According to PET-MAD-S 1.6 (machine-learned potential), monoclinic Hg2Rb2SeTe (#12) has an average volume per atom of 43 Å^3/atom.
At the r2SCAN+D3(BJ) level, ZrS2Br2 (C2/m) (+2% biaxial strain in the (001) plane) shows an average volume per atom of 27 Å^3/atom.
According to r2SCAN meta-GGA, rhombohedral AgBa2TlI6 (silver barium thallium iodide) (#146) (keeping the KBa2TlI6 lattice) (remark: without LO-TO splitting) has a highest Γ-point phonon frequency of 100 1/cm.
At the r2SCAN meta-GGA level, tetragonal Nb2Ge3 (niobium germanide) (#139) shows a ρλ along the c-axis of 12.43 10⁻¹⁶ Ω m².
At the r2SCAN meta-GGA level, rhombohedral S2Se2Sn5Te (#160) ((10-10) in-plane biaxial strain of +1.2%) shows an average volume per atom of 28 Å^3/atom.
According to optB88-vdW, PdSe2 (P21/c) (+2% biaxial strain in the (001) plane) has a lowest optical phonon frequency at Γ (imaginary shown as negative) of 55.67 1/cm.
At the SevenNet-l3i5 (machine-learned potential) level, orthorhombic Ga2PbS2Se2 (#66) (remark: without LO-TO splitting) shows a highest Γ-point phonon frequency of 350 1/cm.
According to PET-OMAD-S (machine-learned potential), trigonal SnHgS2 (tin mercury sulfide) (#156) (remark: doubtful: it relaxed to a cell whose proportions differ from the given one's by over 8%) has a ΔH_f of -0.3 eV atom⁻¹.
According to B1WC, rhombohedral RbRhO2 (rubidium rhodium oxide) (#166) has a calculated minimum direct band gap of 3.348 eV.
According to PET-OMAD-S (machine-learned potential), tetragonal MoRh6Sn intermetallic (#123) (remark: without LO-TO splitting) has a highest Γ-point phonon frequency of 240 1/cm.
According to PET-OMat-S (machine-learned potential), Rb2TlI3 (Immm) (+0.75% biaxial strain in the (001) plane) has a ΔE vs. the undeformed cell of 0.309 meV/atom and a ⟨σ_∥⟩ (tension positive) of 0.130 GPa.
According to HISS+SOC, monoclinic CuPb2As3 (copper lead arsenide) (#9) ((010) in-plane biaxial strain of +3%) has a DOS within ~0.4 eV of E_F of 0.126 states/eV per atom.
At the DFT-LDA level, CaPdZn6 (P4/mmm) shows a ΔH_f of -0.2 eV atom⁻¹.
According to r2SCANh, triclinic Y2W2O9 (yttrium tungsten oxide) (#2) (keeping the La2W2O9 lattice) has a calculated energy band gap of 4.2 eV.
According to DFT-LDA, orthorhombic Hf2TiAlC4 (hafnium titanium aluminum carbide) (#47) has a DOS within ~0.2 eV of E_F of 0.318 states/eV per atom.
At the PET-OMat-S (machine-learned potential) level, half-Heusler BiCoHf (#216) shows a lowest optical phonon frequency at Γ (imaginary shown as negative) of 143.7 1/cm, a lattice thermal conductivity at 300 K, averaged over x, y and z of 18.31 W/(m·K) and a mean phonon thermal conductivity κ_ph at 300 K, excluding phonon-isotope scattering of 18.40 W/(m·K).
According to MACE-MPA-0 (machine-learned potential), tetragonal Ba2SrSnO (barium strontium tin oxide) (#123) (remark: without LO-TO splitting) has a highest Γ-point phonon frequency of 156 1/cm.
At the r2SCAN+rVV10 level, trigonal PbCdS2 (lead cadmium sulfide) (#156) (remark: without LO-TO splitting) shows a highest Γ-point phonon frequency of 338 1/cm.
At the rVV10 level, Sc2CF2 (R-3m) (+2.25% biaxial strain in the (0001) plane, other dimensions held) shows a lowest optical phonon frequency at Γ (imaginary shown as negative) of 158.1 1/cm.
At the r2SCAN+D3(BJ) level, orthorhombic Cs2Pd2PtSe4 (cesium palladium platinum selenide) (#69) ((010) biaxial strain, ε_∥ = +1.5%, ε_⊥ = 0) shows a ΔE vs. the undeformed cell of 2.053 meV/atom and a ⟨σ_∥⟩ (tension positive) of 0.735 GPa.
According to SevenNet-0 (machine-learned potential), orthorhombic TiVIr2O8 (titanium vanadium iridium oxide) (#71) (remark: without LO-TO splitting) has a highest Γ-point phonon frequency of 672 1/cm.
At the HSE06 hybrid DFT level, orthorhombic Y2Au2In intermetallic (#65) shows a ΔH_f of -0.8 eV atom⁻¹.
At the r2SCAN meta-GGA level, orthorhombic CsNa2Bi intermetallic (#59) shows an a-axis lattice constant of 5.502 Å, a b-axis lattice constant of 7.721 Å, a cell parameter along the c axis of 7.758 Å, a ρ of 3.908 g/cm3 and a mean NN distance of 3.443 Å.
According to HSE06 hybrid DFT, LiAsN2 (I-42d) has a ΔH_f of -0.2 eV atom⁻¹.